First-principles data

| formula | system | method | spin density integrated over the atom's Voronoi cell [electrons] |
|---|---|---|---|
| 4H-silicon carbide | B–Ge complex (B(C)–Ge(Si)), 4H polytype, charge 0, spin 1/2, on the hexagonal site of Si and the quasi-cubic site of C, about C1 symmetry, nucleus: Si with 3 C at 1.87 to 1.90 Å and 1 B at 1.98 Å, 1.98 Å from the atom with the most spin | r²SCAN on HSE06 geometries | 0.075 |
| m-hafnium dioxide | N–Ta complex (N(O)–Ta(Hf)), charge -1, spin 1/2, on the O site with 4 Hf at a mean 2.20 Å, about C1 symmetry, nucleus: Hf with 7 O at 2.05 to 2.24 Å, 3.44 Å from the atom with the most spin | r²SCAN on HSE06 geometries | 0.012 |